## fragmentation of surface-bound SiBr3CH3 into surface-bound SiBr3 and CH3 on the silicon-terminated (10-11) face of MoSi2 in its hexagonal form
optB88-vdW//rev-vdW-DF2 results
remark: not checked against measurements; the surface itself rearranges
ΔrE for separately adsorbed species: -0.32 eV

## Ru(0001) slab with an ordered (2×2) overlayer of O adatoms in threefold hcp positions (¼ monolayer), Cl atom (bonded to 3 Ru of the surface; one of 2 alike) of reacted Si(nPr)Cl3 (split into C3H7ClSi (on O and Ru) and 2 × Cl (on Ru)), adsorbate coverage of 0.99 per nm²
RPBE ΔSCF on r2SCAN+rVV10 geometries results
remark: its lab check passed, but had no case like this; other products may be lower
Cl 2p3/2 BE (vs. EF, one-point calibration to experiment): 198.55 eV